According to r2SCAN, La2IrPt3Sb4 (P-4m2, tetragonal) has an avg. Bader vol. (La) of 22.8 Å^3, an avg. Bader vol. (Ir) of 23.7 Å^3, an avg. Bader vol. (Pt) of 24.3 Å^3 and an avg. Bader vol. (Sb) of 21.4 Å^3. According to r2SCAN, Ni2CuZn9 (P-1, triclinic) has an avg. Bader vol. (Ni) of 12.7 Å^3, an avg. Bader vol. (Cu) of 13.0 Å^3 and an avg. Bader vol. (Zn) of 12.9 Å^3. At the r2SCAN level, Hg2CdF6 (P42/mnm) shows an avg. Bader vol. (Hg) of 18.8 Å^3, an avg. Bader vol. (Cd) of 14.8 Å^3 and an avg. Bader vol. (F) of 15.5 Å^3. According to r2SCAN+rVV10, PdF4 (P2/c, monoclinic) has an avg. Bader vol. (Pd) of 10.7 Å^3 and an avg. Bader vol. (F) of 13.6 Å^3. At the r2SCAN+U level, NaCoPO4 (P2_1/c, monoclinic) shows an avg. Bader vol. (Na) of 8.9 Å^3, an avg. Bader vol. (Co) of 11.8 Å^3, an avg. Bader vol. (P) of 2.8 Å^3 and an avg. Bader vol. (O) of 17.6 Å^3. According to r2SCAN, Zr12RhIn3 (P4/mmm) has an avg. Bader vol. (Zr) of 19.6 Å^3, an avg. Bader vol. (Rh) of 26.8 Å^3 and an avg. Bader vol. (In) of 28.8 Å^3. According to r2SCAN+U, Y4Mo4O11 (Pbam, orthorhombic) has an avg. Bader vol. (Y) of 12.7 Å^3, an avg. Bader vol. (Mo) of 12.7 Å^3 and an avg. Bader vol. (O) of 13.5 Å^3. At the r2SCAN level, Mn3PdPt4 (Cmmm) shows an avg. Bader vol. (Mn) of 10.1 Å^3, an avg. Bader vol. (Pd) of 14.8 Å^3 and an avg. Bader vol. (Pt) of 18.3 Å^3. According to r2SCAN+rVV10, RuSnSb6 (C2/m, monoclinic) has an avg. Bader vol. (Ru) of 20.0 Å^3, an avg. Bader vol. (Sn) of 25.0 Å^3 and an avg. Bader vol. (Sb) of 30.1 Å^3. At the r2SCAN level, BaSn5 (P6/mmm, hexagonal) shows an avg. Bader vol. (Ba) of 28.9 Å^3 and an avg. Bader vol. (Sn) of 30.7 Å^3. At the r2SCAN+U level, CuHgNiF6 (P4_2nm, tetragonal) shows an avg. Bader vol. (Cu) of 9.1 Å^3, an avg. Bader vol. (Hg) of 17.8 Å^3, an avg. Bader vol. (Ni) of 9.0 Å^3 and an avg. Bader vol. (F) of 13.2 Å^3. At the r2SCAN level, Y2ScCSb (P4/mmm, tetragonal) shows an avg. Bader vol. (Y) of 16.5 Å^3, an avg. Bader vol. (Sc) of 12.9 Å^3, an avg. Bader vol. (C) of 18.9 Å^3 and an avg. Bader vol. (Sb) of 43.2 Å^3. At the r2SCAN+rVV10 level, BaCuCmTe3 (Cmcm, orthorhombic) shows an avg. Bader vol. (Ba) of 28.2 Å^3, an avg. Bader vol. (Cu) of 16.5 Å^3, an average Bader volume of Cm of 21.3 Å^3 and an avg. Bader vol. (Te) of 41.1 Å^3. According to r2SCAN, Sr3Ga2Si2 (Immm, orthorhombic) has an avg. Bader vol. (Sr) of 21.4 Å^3, an avg. Bader vol. (Ga) of 25.2 Å^3 and an avg. Bader vol. (Si) of 37.0 Å^3. At the r2SCAN level, MgTaB4 (Immm, orthorhombic) shows an avg. Bader vol. (Mg) of 4.6 Å^3, an avg. Bader vol. (Ta) of 12.3 Å^3 and an avg. Bader vol. (B) of 9.5 Å^3. According to r2SCAN, Lu2(CN2)3 (R-3c, rhombohedral) has an avg. Bader vol. (Lu) of 12.8 Å^3, an avg. Bader vol. (C) of 6.9 Å^3 and an avg. Bader vol. (N) of 19.0 Å^3. According to r2SCAN, Na2MgSiO4 (Pc) has an avg. Bader vol. (Na) of 8.8 Å^3, an avg. Bader vol. (Mg) of 5.1 Å^3, an avg. Bader vol. (Si) of 2.8 Å^3 and an avg. Bader vol. (O) of 18.8 Å^3. At the r2SCAN level, Mg2CuAl3 (P6_3/mmc, hexagonal) shows an avg. Bader vol. (Mg) of 6.5 Å^3, an avg. Bader vol. (Cu) of 26.4 Å^3 and an avg. Bader vol. (Al) of 20.5 Å^3. According to r2SCAN, CaRu(PO4)2 (C2/m, monoclinic) has an avg. Bader vol. (Ca) of 12.5 Å^3, an avg. Bader vol. (Ru) of 10.6 Å^3, an avg. Bader vol. (P) of 2.9 Å^3 and an avg. Bader vol. (O) of 14.6 Å^3. According to r2SCAN, Zr4InAsN2 (P-6m2, hexagonal) has an avg. Bader vol. (Zr) of 14.0 Å^3, an avg. Bader vol. (In) of 28.7 Å^3, an avg. Bader vol. (As) of 22.7 Å^3 and an avg. Bader vol. (N) of 13.1 Å^3. According to r2SCAN, MgIrTlH6 (P312, trigonal) has an avg. Bader vol. (Mg) of 6.1 Å^3, an avg. Bader vol. (Ir) of 21.6 Å^3, an avg. Bader vol. (Tl) of 33.4 Å^3 and an avg. Bader vol. (H) of 8.6 Å^3. At the r2SCAN+rVV10 level, C10H2F6 (P2_1/c, monoclinic) shows an avg. Bader vol. (C) of 8.7 Å^3, an avg. Bader vol. (H) of 5.8 Å^3 and an avg. Bader vol. (F) of 14.9 Å^3. According to r2SCAN, La2Bi2O7 (P2_1, monoclinic) has an avg. Bader vol. (La) of 18.8 Å^3, an avg. Bader vol. (Bi) of 16.3 Å^3 and an avg. Bader vol. (O) of 14.6 Å^3. At the r2SCAN level, LiCuPa2S5 (Cmc21) shows an avg. Bader vol. (Li) of 3.6 Å^3, an avg. Bader vol. (Cu) of 12.2 Å^3, an avg. Bader vol. (Pa) of 19.1 Å^3 and an avg. Bader vol. (S) of 23.0 Å^3. According to r2SCAN+rVV10, Ba2USbSe6 (P2_1/c, monoclinic) has an avg. Bader vol. (Ba) of 27.8 Å^3, an avg. Bader vol. (U) of 19.7 Å^3, an avg. Bader vol. (Sb) of 21.0 Å^3 and an avg. Bader vol. (Se) of 34.7 Å^3. According to r2SCAN, HfTiZn (P4/nmm, tetragonal) has an avg. Bader vol. (Hf) of 18.3 Å^3, an avg. Bader vol. (Ti) of 13.8 Å^3 and an avg. Bader vol. (Zn) of 20.0 Å^3. At the r2SCAN+U level, Na6NiO4 (Cc) shows an avg. Bader vol. (Na) of 8.8 Å^3, an avg. Bader vol. (Ni) of 10.9 Å^3 and an avg. Bader vol. (O) of 19.7 Å^3. According to r2SCAN+rVV10, C6H9Cl3O3 (P2_1, monoclinic) has an avg. Bader vol. (C) of 7.3 Å^3, an avg. Bader vol. (H) of 6.2 Å^3, an avg. Bader vol. (O) of 15.1 Å^3 and an avg. Bader vol. (Cl) of 28.4 Å^3. At the r2SCAN level, CaMg3 (P6_3/mmc, hexagonal) shows an avg. Bader vol. (Ca) of 17.0 Å^3 and an avg. Bader vol. (Mg) of 30.2 Å^3. At the r2SCAN level, Y2VMoSi2C (Cm, monoclinic) shows an avg. Bader vol. (Y) of 15.0 Å^3, an avg. Bader vol. (V) of 11.5 Å^3, an avg. Bader vol. (Mo) of 18.3 Å^3, an avg. Bader vol. (Si) of 22.6 Å^3 and an avg. Bader vol. (C) of 15.3 Å^3. According to r2SCAN, KThO(AsO4) (C2/c) has an avg. Bader vol. (K) of 20.4 Å^3, an avg. Bader vol. (Th) of 18.8 Å^3, an avg. Bader vol. (As) of 8.1 Å^3 and an avg. Bader vol. (O) of 18.4 Å^3. At the r2SCAN level, Fe6NiIr (Cmmm, orthorhombic) shows an avg. Bader vol. (Fe) of 11.1 Å^3, an avg. Bader vol. (Ni) of 12.3 Å^3 and an avg. Bader vol. (Ir) of 18.5 Å^3.